Computed values

We ran HSE on lead metagermanate (PbGeO3) (Pmmn, no. 59) (remark: doubtful: it includes the strain energy of another functional's geometry) and found that its formation energy from the elements is -1.22 eV atom⁻¹.
When TaNb4VC3 (Cm) is calculated with optB88-vdW (remark: doubtful: it includes the strain energy of another functional's geometry), the formation energy from the elements is -0.54 eV atom⁻¹.